Formula	Space group	Case	Theory	Remark	Result
beta-Ga2O3	C2/m	Cl on O's site next to N on O's site, charge 0, on the O site with 3 Ga at 1.84 to 1.94 Å and the O site with 4 Ga at 1.87 to 2.07 Å	r²SCAN	-	Bader charge of Ga (mean over 2 atoms 1.7 Å from the defect's centre) 1.90 e; Bader charge of O (mean over 2 atoms 2.4 Å from the defect's centre) -1.31 e; Bader charge of Ga (one atom 2.6 Å from the defect's centre) 1.93 e; Bader charge of O (mean over 2 atoms 2.7 Å from the defect's centre) -1.30 e; Bader charge of Ga (one atom 3.2 Å from the defect's centre) 1.83 e; Bader charge of Ga (one atom 3.4 Å from the defect's centre) 1.86 e
wurtzite GaN	P63mc	Ca on Ga's site, charge -1, atom: Ga with 4 N at 1.88 to 1.96 Å, 3.2 Å from the defect	r²SCAN	-	Bader charge of Ga (ground state) 1.61 e; change in the Bader charge of Ga (from the perfect crystal) 0.00 e
pristine surface of amorphous InGaZnO4	-	surface Ga atom (bonded to 3 O, and to N of the adsorbate; 1.1 Å below the adsorbate-free surface's top heavy atom) beside intact adsorbed SiH(NMe2)3, adsorbate coverage of 0.86 per nm²	r²SCAN on r²SCAN+rVV10 geometries	one small patch, and a learned potential made the glass; at best metastable, as a reacted form is lower; a bond of the surface opens	Bader charge of Ga (ground state) 1.87 e; Bader charge of Ga (with the core hole, counting its charge) 2.23 e
cubic GaAs	-	As vacancy (V_As), net charge +3 e	r²SCAN	-	Bader charge of Ga (mean over 4 atoms 3.0 Å from the defect's centre) 0.61 e; Bader charge of As (mean over 12 atoms 4.1 Å from the defect's centre) -0.65 e